{"compound": "TaRhAl2", "space_group": "#123", "method": "DFT (r2SCAN)", "density of states N(E) averaged over approximately EF ± 0.4 eV [states/eV per atom]": 0.301}
{"compound": "Mg6Y3ScCo4", "space_group": "#8", "method": "HSEsol+SOC", "density of states N(E) averaged over approximately EF ± 0.4 eV [states/eV per atom]": 0.415}
{"compound": "TaMo3S7Te", "space_group": "#156", "method": "r²SCAN+rVV10", "density of states N(E) averaged over approximately EF ± 0.4 eV [states/eV per atom]": 0.220}
{"compound": "LiIrPb2O6", "space_group": "#146", "method": "DFT (PBEsol)", "density of states N(E) averaged over approximately EF ± 0.4 eV [states/eV per atom]": 0.383}
{"compound": "Zr3TiNb2N6", "space_group": "P1", "method": "DFT (PBEsol)", "density of states N(E) averaged over approximately EF ± 0.4 eV [states/eV per atom]": 0.373}
{"compound": "6R-TaSe2", "space_group": "R3m", "system": "Sn substituting for Se (site 4 of 4), 6.25% Sn", "method": "mTASK", "remark": "doubtful: the cells may differ in a second way, such as a distortion that only some of them made, so their differences needn't come from the stated change", "density of states N(E) averaged over approximately EF ± 0.4 eV [states/eV per atom]": 0.452}
{"compound": "ordered W0.8Mo0.2GeSi", "space_group": "#8", "system": "neutral Ge monovacancy (V_Ge) (next to 2 Ge, 3 Si and 5 W), 30-atom simulation cell", "method": "r²SCAN+SOC", "density of states N(E) averaged over approximately EF ± 0.4 eV [states/eV per atom]": 0.321}
{"compound": "TiPtSTe3", "space_group": "#156", "system": "neutral S monovacancy (V_S), 24-atom simulation cell", "method": "HSE06+D3(BJ)", "density of states N(E) averaged over approximately EF ± 0.4 eV [states/eV per atom]": 0.253, "spin polarization near EF [%]": 33.32, "M_tot per cell [μ_B]": 2.63, "maximum spin magnetic moment on a single atom [μ_B]": 0.840}
{"compound": "BaCaZn", "space_group": "#129", "system": "Ag on the Zn site (Ag_Zn), 1 of 8 replaced", "method": "hybrid DFT (HSE06)", "density of states N(E) averaged over approximately EF ± 0.4 eV [states/eV per atom]": 0.819}
{"compound": "Ca2Pt4ZnSn3", "space_group": "#115", "system": "neutral interstitial Zn (Zn_i), 30-atom simulation cell", "method": "optB88-vdW", "density of states N(E) averaged over approximately EF ± 0.4 eV [states/eV per atom]": 0.454}
{"compound": "magnetite (Fe3O4)", "space_group": "#227", "system": "Pb on the Fe site (Pb_Fe) (4-fold site), 4.17% Pb substitution", "method": "DFT (PBEsol)", "remark": "doubtful: the cells may be in different spin or electronic states, so their differences needn't come from the stated change", "density of states N(E) averaged over approximately EF ± 0.4 eV [states/eV per atom]": 0.545, "spin polarization near EF [%]": -54.62, "M_tot per cell [μ_B]": 37.91, "maximum spin magnetic moment on a single atom [μ_B]": 3.478}
{"compound": "CsCl-type PdCu", "system": "Mg on the Pd site (Mg_Pd), 1 of 16 replaced", "method": "DFT (r2SCAN)", "density of states N(E) averaged over approximately EF ± 0.4 eV [states/eV per atom]": 0.539}
{"compound": "TiNi7", "space_group": "P-6m2", "system": "neutral He interstitial, 24-atom cell", "method": "DFT (r2SCAN)", "density of states N(E) averaged over approximately EF ± 0.4 eV [states/eV per atom]": 1.082, "spin polarization near EF [%]": -46.32, "M_tot per cell [μ_B]": 5.047, "maximum spin magnetic moment on a single atom [μ_B]": 0.543}
{"compound": "V5Mo3", "space_group": "#123", "system": "W on the Mo site (W_Mo) (site 2 of 2), 1 of 12 replaced", "method": "HSEsol", "density of states N(E) averaged over approximately EF ± 0.4 eV [states/eV per atom]": 0.856}
{"compound": "VCrIr6", "space_group": "#187", "system": "neutral vanadium antisite on the Ir site (site 1 of 2), 24-atom simulation cell", "method": "SCAN", "density of states N(E) averaged over approximately EF ± 0.4 eV [states/eV per atom]": 0.664}
{"compound": "Sc2NbZn", "space_group": "#123", "system": "neutral Nb antisite on the Sc site (Nb_Sc), 32-atom simulation cell", "method": "DFT (r2SCAN)", "density of states N(E) averaged over approximately EF ± 0.4 eV [states/eV per atom]": 0.889}
{"compound": "Ba2CuGa7", "space_group": "#99", "method": "EV93", "remark": "doubtful", "density of states N(E) averaged over approximately EF ± 0.4 eV [states/eV per atom]": 0.350}
{"compound": "W4CoCuAl10", "space_group": "#47", "system": "Ge on the Al site (Ge_Al) (next to 6 Al, 1 Co, 1 Cu and 4 W), 10% Ge substitution", "method": "AM05", "density of states N(E) averaged over approximately EF ± 0.4 eV [states/eV per atom]": 0.433, "spin polarization near EF [%]": -34.32, "M_tot per cell [μ_B]": 1.228, "maximum spin magnetic moment on a single atom [μ_B]": 1.085}
{"compound": "hcp Ni", "space_group": "P63/mmc", "system": "Mn substituting for Ni, 1 in 36", "method": "r²SCAN+rVV10", "density of states N(E) averaged over approximately EF ± 0.4 eV [states/eV per atom]": 1.340, "spin polarization near EF [%]": -76.82, "M_tot per cell [μ_B]": 27.41, "maximum spin magnetic moment on a single atom [μ_B]": 3.538}
{"compound": "hcp In", "space_group": "P63/mmc", "method": "DFT (PBEsol)", "density of states N(E) averaged over approximately EF ± 0.4 eV [states/eV per atom]": 0.468}
{"compound": "La2AuSb4", "space_group": "P-4m2", "method": "DFT-LDA", "density of states N(E) averaged over approximately EF ± 0.4 eV [states/eV per atom]": 0.472}
{"compound": "HfWSi", "space_group": "Pnma", "method": "optB88-vdW", "density of states N(E) averaged over approximately EF ± 0.4 eV [states/eV per atom]": 0.394}
{"compound": "Sr2Pd3P3", "space_group": "#71", "system": "Ca on the Sr site (Ca_Sr) (next to 6 P and 8 Pd), 12.5% Ca substitution", "method": "r²SCAN+SOC", "density of states N(E) averaged over approximately EF ± 0.4 eV [states/eV per atom]": 0.342}
{"compound": "HfNbTi2O8", "space_group": "#25", "system": "P on the O site (P_O) (site 8 of 8), 1 of 16 replaced", "method": "DFT (r2SCAN)", "density of states N(E) averaged over approximately EF ± 0.4 eV [states/eV per atom]": 0.255}
{"compound": "CoPt4Ni3Si8", "space_group": "#6", "method": "r²SCAN-L", "density of states N(E) averaged over approximately EF ± 0.4 eV [states/eV per atom]": 0.262}
{"compound": "Pb3Sn2HgTe6", "space_group": "Pm", "method": "DFT (r2SCAN)", "remark": "doubtful: the average over energy may be far from the value at the Fermi level itself, and can even change the other way", "density of states N(E) averaged over approximately EF ± 0.4 eV [states/eV per atom]": 0.194}
{"compound": "LaPd", "space_group": "#62", "system": "Zr on the La site (Zr_La), 25% Zr substitution", "method": "TM", "density of states N(E) averaged over approximately EF ± 0.4 eV [states/eV per atom]": 0.805}
{"compound": "La3Pd2Si2N3", "space_group": "I4/mmm", "method": "DFT (PBEsol)", "density of states N(E) averaged over approximately EF ± 0.4 eV [states/eV per atom]": 0.338}
{"compound": "Zr2Ti2VN5", "space_group": "R3m", "system": "O substituting for N (next to 3 V and 3 Zr), 1 in 20", "method": "DFT (r2SCAN)", "density of states N(E) averaged over approximately EF ± 0.4 eV [states/eV per atom]": 0.416}
{"compound": "β1-Cu₃Al", "space_group": "Fm3̄m", "system": "bismuth atom occupying an aluminum lattice site, 1 in every 8 substituted", "method": "hybrid DFT (HSE06)", "density of states N(E) averaged over approximately EF ± 0.4 eV [states/eV per atom]": 0.232}
{"compound": "In4N2PSb", "space_group": "#38", "system": "S on the Sb site (S_Sb), 1 of 4 replaced", "method": "BLYP", "density of states N(E) averaged over approximately EF ± 0.4 eV [states/eV per atom]": 0.165}
{"compound": "UAu2Sn", "space_group": "#166", "system": "Ga on the Sn site (Ga_Sn), 1 of 8 replaced", "method": "DFT (PBEsol)", "density of states N(E) averaged over approximately EF ± 0.4 eV [states/eV per atom]": 1.723, "M_tot per cell [μ_B]": 0.000, "maximum spin magnetic moment on a single atom [μ_B]": 2.066}